| crystal | symmetry | system | method | remark | result |
|---|---|---|---|---|---|
| CoPt$_{3}$Ni$_{4}$ | No. 12 | - | SevenNet-l3i5 (machine-learned potential) | - | shear modulus (Hill average) 72.37 GPa; Young's modulus (Hill average) 197.6 GPa; Poisson's ratio (Hill average) 0.365; longitudinal speed of sound in a polycrystal 4.921 km/s; transverse speed of sound in a polycrystal 2.268 km/s; elastic Debye temperature 323.8 K |
| GaAl$_{4}$BSb$_{6}$ | No. 156 | - | r2SCAN meta-GGA | - | shear modulus (Hill average) 33.91 GPa; Young's modulus (Hill average) 85.27 GPa; elastic constant C11 104.9 GPa; elastic constant C12 36.56 GPa; elastic constant C13 30.25 GPa; elastic constant C33 124.2 GPa |
| Rh$_{5}$Ni | No. 65 | - | SevenNet-0 (machine-learned potential) | - | shear modulus (Hill average) 75.43 GPa; Young's modulus (Hill average) 206.7 GPa; Poisson's ratio (Hill average) 0.370; longitudinal speed of sound in a polycrystal 5.639 km/s; transverse speed of sound in a polycrystal 2.558 km/s; elastic Debye temperature 358.3 K |
| Fe$_{3}$Co$_{2}$Pt$_{6}$Ni | No. 38 | - | EAM (force field) | - | shear modulus (Hill average) 58.92 GPa; Young's modulus (Hill average) 162.3 GPa; Poisson's ratio (Hill average) 0.377; longitudinal speed of sound in a polycrystal 4.267 km/s; transverse speed of sound in a polycrystal 1.897 km/s; elastic Debye temperature 272.4 K |
| MgSb2O6 | P-31m | - | MACE-MPA-0 (machine-learned potential) | - | shear modulus (Hill average) 57.65 GPa; Young's modulus (Hill average) 147.3 GPa; elastic constant C11 259.2 GPa; elastic constant C12 107.2 GPa; elastic constant C13 47.03 GPa; elastic constant C33 141.2 GPa |
| AuCu$_{4}$In$_{3}$ | No. 156 | - | PET-OMat-S (machine-learned potential) | - | shear modulus (Hill average) 13.27 GPa; Young's modulus (Hill average) 37.65 GPa; elastic constant C11 96.10 GPa; elastic constant C12 78.24 GPa; elastic constant C13 53.45 GPa; elastic constant C33 131.1 GPa |
| In$_{6}$AlAs$_{6}$P | No. 160 | - | SevenNet-l3i5 (machine-learned potential) | - | shear modulus (Hill average) 23.36 GPa; Young's modulus (Hill average) 60.95 GPa; elastic constant C11 86.04 GPa; elastic constant C12 36.09 GPa; elastic constant C13 32.67 GPa; elastic constant C33 92.47 GPa |
| TaWCo$_{4}$ | No. 164 | - | PET-OMat-S (machine-learned potential) | - | shear modulus (Hill average) 100.9 GPa; Young's modulus (Hill average) 262.8 GPa; elastic constant C11 390.9 GPa; elastic constant C12 145.2 GPa; elastic constant C13 143.0 GPa; elastic constant C33 357.2 GPa |
| Rh$_{2}$Cu$_{4}$Al$_{9}$ | No. 164 | - | SevenNet-0 (machine-learned potential) | - | shear modulus (Hill average) 24.77 GPa; Young's modulus (Hill average) 69.37 GPa; elastic constant C11 145.9 GPa; elastic constant C12 102.1 GPa; elastic constant C13 89.37 GPa; elastic constant C33 195.4 GPa |
| Y$_{3}$Pd$_{2}$Mg | No. 123 | - | SevenNet-0 (machine-learned potential) | - | shear modulus (Hill average) 16.78 GPa; Young's modulus (Hill average) 45.81 GPa; elastic constant C11 82.69 GPa; elastic constant C12 53.68 GPa; elastic constant C13 47.22 GPa; elastic constant C33 60.04 GPa |
| Sc2TaNbO8 | P2 | - | MACE-MPA-0+D3(BJ) (machine-learned potential) | - | shear modulus (Hill average) 66.79 GPa; Young's modulus (Hill average) 176.7 GPa; Poisson's ratio (Hill average) 0.323; longitudinal speed of sound in a polycrystal 6.652 km/s; transverse speed of sound in a polycrystal 3.402 km/s; elastic Debye temperature 498.5 K |
| Rb2SbSeCl5 | I4mm | - | PET-MAD-S 1.6 (machine-learned potential) | - | shear modulus (Hill average) 8.31 GPa; Young's modulus (Hill average) 20.84 GPa; elastic constant C11 28.03 GPa; elastic constant C12 4.52 GPa; elastic constant C13 9.87 GPa; elastic constant C33 22.58 GPa |
| Sr2Cr3O5 | Cmmm | - | PET-OMat-S (machine-learned potential) | - | shear modulus (Hill average) 38.28 GPa; Young's modulus (Hill average) 101.1 GPa; Poisson's ratio (Hill average) 0.320; longitudinal speed of sound in a polycrystal 5.554 km/s; transverse speed of sound in a polycrystal 2.858 km/s; elastic Debye temperature 390.1 K |
| Ta$_{3}$Mn$_{8}$Hg | No. 156 | - | MACE-MPA-0 (machine-learned potential) | - | shear modulus (Hill average) 67.55 GPa; Young's modulus (Hill average) 181.6 GPa; elastic constant C11 289.7 GPa; elastic constant C12 154.2 GPa; elastic constant C13 140.4 GPa; elastic constant C33 295.1 GPa |
| MnFe$_{3}$Ga$_{4}$ | No. 123 | - | DFT (PBEsol) | - | shear modulus (Hill average) 85.87 GPa; Young's modulus (Hill average) 223.1 GPa; elastic constant C11 251.8 GPa; elastic constant C12 149.5 GPa; elastic constant C13 154.6 GPa; elastic constant C33 242.2 GPa |
| Ba$_{2}$ReNiO$_{6}$ | No. 225 | - | CHGNet 0.3.0 (machine-learned potential) | - | shear modulus (Hill average) 35.14 GPa; Young's modulus (Hill average) 95.34 GPa; elastic constant C11 141.1 GPa; elastic constant C12 95.63 GPa; elastic constant C44 47.08 GPa; Poisson's ratio (Hill average) 0.357 |
| RbMgCrF$_{6}$ | No. 149 | - | PET-OMat-S (machine-learned potential) | - | shear modulus (Hill average) 16.00 GPa; Young's modulus (Hill average) 41.65 GPa; elastic constant C11 75.13 GPa; elastic constant C12 34.09 GPa; elastic constant C13 19.05 GPa; elastic constant C33 40.95 GPa |
| YbBr2 | Pnnm | - | MACE-MPA-0 (machine-learned potential) | doubtful | shear modulus (Hill average) 16.09 GPa; Young's modulus (Hill average) 40.63 GPa; Poisson's ratio (Hill average) 0.263; longitudinal speed of sound in a polycrystal 3.019 km/s; transverse speed of sound in a polycrystal 1.713 km/s; elastic Debye temperature 175.7 K |
| Ca$_{3}$ZnO | No. 221 | - | r2SCAN meta-GGA | doubtful | shear modulus (Hill average) 35.01 GPa; Young's modulus (Hill average) 85.62 GPa; elastic constant C11 84.58 GPa; elastic constant C12 34.91 GPa; Poisson's ratio (Hill average) 0.223; longitudinal speed of sound in a polycrystal 5.700 km/s |
| AgCu$_{2}$In$_{4}$ | No. 166 | - | PET-OMat-S (machine-learned potential) | - | shear modulus (Hill average) 17.66 GPa; Young's modulus (Hill average) 47.81 GPa; elastic constant C11 73.05 GPa; elastic constant C12 46.65 GPa; elastic constant C13 41.17 GPa; elastic constant C33 87.27 GPa |
| Cd4Mg3S6Se | R3m | - | PET-MAD-S 1.6 (machine-learned potential) | - | shear modulus (Hill average) 16.84 GPa; Young's modulus (Hill average) 46.02 GPa; elastic constant C11 85.54 GPa; elastic constant C12 45.78 GPa; elastic constant C13 40.27 GPa; elastic constant C33 93.22 GPa |
| Tl2GeBr3Cl2I | Cm | - | PET-OMat-S (machine-learned potential) | - | shear modulus (Hill average) 3.04 GPa; Young's modulus (Hill average) 8.15 GPa; Poisson's ratio (Hill average) 0.341; longitudinal speed of sound in a polycrystal 1.581 km/s; transverse speed of sound in a polycrystal 0.777 km/s; elastic Debye temperature 80.43 K |
| V$_{3}$Al | No. 63 | - | PET-OMAD-S (machine-learned potential) | - | shear modulus (Hill average) 71.19 GPa; Young's modulus (Hill average) 185.4 GPa; Poisson's ratio (Hill average) 0.302; longitudinal speed of sound in a polycrystal 6.729 km/s; transverse speed of sound in a polycrystal 3.584 km/s; elastic Debye temperature 501.1 K |
| rubidium monoxide (Rb$_{2}$O) | No. 225 | constrained to the K$_{2}$O lattice | AM05 | - | shear modulus (Hill average) 15.89 GPa; Young's modulus (Hill average) 43.13 GPa; elastic constant C11 95.48 GPa; elastic constant C12 27.80 GPa; elastic constant C44 9.05 GPa |